Simulation summary

1. SnIn4Te7 (space group P-3m1, no. 164): rVV10 softest optical mode frequency at q = 0 (negative if unstable) -29.25 cm⁻¹
2. Al6ZrSn (space group Amm2, no. 38): PET-OMat-S (machine-learned potential) softest optical mode frequency at q = 0 (negative if unstable) 53.59 cm⁻¹
3. CdCoS2 (space group P-4m2, no. 115): LDA (remark: not the ground state; doubtful: it relaxed to a cell whose proportions differ from the given one's by over 8%) softest optical mode frequency at q = 0 (negative if unstable) 65.44 cm⁻¹
4. HgCd3SeTe3 (space group P3m1, no. 156): PET-OMat-S (machine-learned potential) softest optical mode frequency at q = 0 (negative if unstable) 21.42 cm⁻¹
5. Mg3ZnGe2O8 (space group R-3m, no. 166): PET-OMAD-S (machine-learned potential) softest optical mode frequency at q = 0 (negative if unstable) 135.5 cm⁻¹, orientation-averaged phonon thermal conductivity at 300 K 16.07 W/(m K), phonon thermal conductivity perpendicular to the c-axis at 300 K 15.58 W/(m K), phonon thermal conductivity along the c-axis at 300 K 17.05 W/(m K), isotopically pure lattice thermal conductivity κ_pure at 300 K, averaged over x, y and z 16.66 W/(m K)
6. Zr7Cr (space group Cmmm, no. 65), at the lattice parameters of Ta7Cr: r²SCAN softest optical mode frequency at q = 0 (negative if unstable) 64.23 cm⁻¹
7. ordered Si0.5Ge0.5 (space group P-6m2, no. 187), +1.2% shear, axes [0001] and [11-20]: r²SCAN softest optical mode frequency at q = 0 (negative if unstable) 66.86 cm⁻¹
8. NaBi2 (space group Fd-3m): MACE-MPA-0 (machine-learned potential) softest optical mode frequency at q = 0 (negative if unstable) -27.81 cm⁻¹
9. WSi5C6 (space group P3m1): PET-OMat-S (machine-learned potential) softest optical mode frequency at q = 0 (negative if unstable) 74.16 cm⁻¹
10. ordered GaSe0.5S0.5 (space group R3m, no. 160), +0.5% axial strain in the [1-100] direction: rVV10 softest optical mode frequency at q = 0 (negative if unstable) 20.96 cm⁻¹
11. diniobium carbide (Nb2C) (space group P-3m1, no. 164): HISS softest optical mode frequency at q = 0 (negative if unstable) 170.8 cm⁻¹
12. Ti5Mo4Al (space group P4/mmm, no. 123): GGA-PBEsol softest optical mode frequency at q = 0 (negative if unstable) 20.32 cm⁻¹
13. silicon ditelluride (SiTe2) (space group Ibam, no. 72), biaxial ε∥ = +0.75%, (001) plane: rVV10 softest optical mode frequency at q = 0 (negative if unstable) 44.01 cm⁻¹
14. dicobalt nitride (Co2N) (space group Pnnm, no. 58), +3.6% shear, axes [010] and [100]: HISS (remark: doubtful: it relaxed to a cell whose proportions differ from the given one's by over 8%) softest optical mode frequency at q = 0 (negative if unstable) -851.8 cm⁻¹
15. CdNiC2O6 (space group R-3, no. 148), (0001) in-plane biaxial strain of +2%, no out-of-plane cell relaxation: r²SCAN softest optical mode frequency at q = 0 (negative if unstable) 133.6 cm⁻¹
16. V2Os (space group P-3m1, no. 164), at the lattice parameters of Nb2Os: r²SCAN softest optical mode frequency at q = 0 (negative if unstable) 87.43 cm⁻¹
17. VB4 (space group Immm, no. 71): PET-OMat-S (machine-learned potential) softest optical mode frequency at q = 0 (negative if unstable) 417.4 cm⁻¹
18. wolframite-type nickel molybdate: MACE-MPA-0 (machine-learned potential) (remark: not the ground state) softest optical mode frequency at q = 0 (negative if unstable) 96.18 cm⁻¹
19. Ti6PdPt (space group Pm-3, no. 200), biaxial ε∥ = +0.75%, (110) plane: r²SCAN softest optical mode frequency at q = 0 (negative if unstable) 121.9 cm⁻¹
20. TaGaP (space group P4/nmm, no. 129), at the lattice parameters of TaSiP: PET-MAD-S 1.6 (machine-learned potential) softest optical mode frequency at q = 0 (negative if unstable) 107.0 cm⁻¹
21. RbAsS2 (space group Cc, no. 9), (010) in-plane biaxial strain of +2%, no out-of-plane cell relaxation: GGA-PBEsol softest optical mode frequency at q = 0 (negative if unstable) 29.17 cm⁻¹, one-third of the trace of the high-frequency dielectric tensor 4.241, zero-frequency electronic refractive index (directional average) 2.059
22. InGa3PSb3 (space group P3m1), -2% uniaxial strain along [1-100]: PET-OMAD-S (machine-learned potential) softest optical mode frequency at q = 0 (negative if unstable) 28.11 cm⁻¹
23. sodium lutetium sulfide (NaLuS2) (space group R-3m, no. 166): GGA-PBEsol softest optical mode frequency at q = 0 (negative if unstable) 121.5 cm⁻¹, orientation-averaged phonon thermal conductivity at 300 K 4.436 W/(m K), phonon thermal conductivity perpendicular to the c-axis at 300 K 5.558 W/(m K), phonon thermal conductivity along the c-axis at 300 K 2.193 W/(m K), isotopically pure lattice thermal conductivity κ_pure at 300 K, averaged over x, y and z 4.450 W/(m K)
24. In3NP2 (space group C222): GGA-PBEsol softest optical mode frequency at q = 0 (negative if unstable) 60.72 cm⁻¹